Calculated properties

We ran DFT-HSE06 on a neutral P vacancy in Zr4PN2 [Cmcm] (28-atom cell) and found that its density of states within about 0.4 eV of the Fermi energy is 0.368 states/eV per atom.